{"compound": "PbSi (lead silicide)", "space_group": "#216", "method": "r²SCAN", "net magnetization [Bohr magnetons per atom]": 0.00}
{"compound": "Sc3Al8Ge (scandium aluminum germanide)", "space_group": "#65", "system": "spin-paired calculation", "method": "r²SCAN", "shear modulus [GPa]": 60.1, "Young's modulus [GPa]": 148}
{"compound": "LaRh3O6 (lanthanum rhodium oxide)", "space_group": "#65", "method": "Boltzmann equation in r2SCAN", "relative coherence contribution to the lattice thermal conductivity at 300 K (BTE, r2SCAN) [%]": 1.47, "r2SCAN average phonon linewidth-to-frequency ratio at 300 K [%]": 1.3}
{"compound": "Cs3SrSiS4I", "space_group": "P21/c", "method": "DD-RSH-CAM with spin-orbit coupling", "theoretical energy band gap [eV]": 5.39}
{"compound": "RbHfON", "space_group": "#61", "method": "HSE", "theoretical energy band gap [eV]": 2.97}
{"compound": "AgNiCoO4 (silver nickel cobalt oxide)", "space_group": "#31", "method": "HSEsol", "theoretical energy band gap [eV]": 1.70}
{"compound": "Na6SrCaFe4(PO4)6", "space_group": "#148", "method": "r2SCAN+U", "largest local moment [μ_B]": 3.47, "saturation magnetization [T]": 0.00, "energetic preference for ferromagnetism over the lowest-lying alternative ordering [meV per magnetic atom]": -4}
{"compound": "Y3GeS2", "space_group": "#151", "method": "r²SCAN", "formation energy per atom [eV atom⁻¹]": -1.95}